Task: estimate the HSE06 ΔSCF on r²SCAN+rVV10 geometries result for a surface Si atom (bonded to 3 Si, and to Si of the adsorbate; level with the adsorbate-free surface's top heavy atom) beside the adsorbed product of the step Si-H* + SiH3(NiPr2) → Si-SiH3* + HNiPr2 on hydrogen-terminated silicon (110) with one hydrogen atom on each outermost silicon atom (θ = 0.80 nm⁻²) (remark: its lab check passed, but had no case like this; the product may have lower forms).
Answer: E$_{B}$(Si 2p3/2) (adsorbate-free surface E$_{vac}$ = 0, calibrated to one experimental line) 104.03 eV and Si 2p3/2 chemical shift referenced to the substrate's own Si 2p3/2 line 0.07 eV